## alpha-germanium selenide, Si_Ge center
hybrid DFT (HSE06) results
r_min(Si–Se), charge state q = 0: 2.42 Å
distance of the Si atom from the lattice site, charge 0: 0.08 Å

## zinc-blende ZnSe, Si_Se center
DD-RSH-CAM results
r_min(Si–Se), charge state q = +4: 2.41 Å
distance of the Si atom from the lattice site, charge +4: 2.10 Å
r_min(Si–Se), charge state q = +3: 2.35 Å
distance of the Si atom from the lattice site, charge +3: 1.69 Å
r_min(Si–Se), charge state q = +2: 2.38 Å
distance of the Si atom from the lattice site, charge +2: 1.18 Å

## wurtzite cadmium selenide (space group P6₃mc, No. 186), Si_Cd center
DD-RSH-CAM results
r_min(Si–Se), charge state q = +2: 2.30 Å
distance of the Si atom from the lattice site, charge +2: 0.01 Å
r_min(Si–Se), charge state q = 0: 2.57 Å
distance of the Si atom from the lattice site, charge 0: 0.11 Å

## alpha-arsenic triselenide, Si_As center, Wyckoff position 4e, coordinated by 3 Se at 2.42 Å on average
DD-RSH-CAM results
r_min(Si–Se), charge state q = +1: 2.26 Å
distance of the Si atom from the lattice site, charge +1: 0.57 Å
r_min(Si–Se), charge state q = -1: 2.39 Å
distance of the Si atom from the lattice site, charge -1: 0.07 Å

## GeAsSe (space group Pnna, No. 52), Siᵢ center
hybrid DFT (HSE06) results
r_min(Si–Se), charge state q = +4: 2.31 Å
r_min(Si–As), charge state q = +2: 2.36 Å
r_min(Si–As), charge state q = +1: 2.34 Å